formula, case, functional, remark, shortest bond length Ga-N [Å], longest bond length Ga-N [Å], bond length Ga-I (to the adsorbate) [Å]
bare GaN(10-10), "surface Ga atom (bonded to 3 N, and to I of the adsorbate; 0.2 Å below the adsorbate-free surface's top heavy atom; one of 2 alike) beside intact adsorbed SiH2I2, coverage 1.01 per nm²", r2SCAN+rVV10, "at best metastable, as a reacted form is lower", 1.83, 1.91, 3.00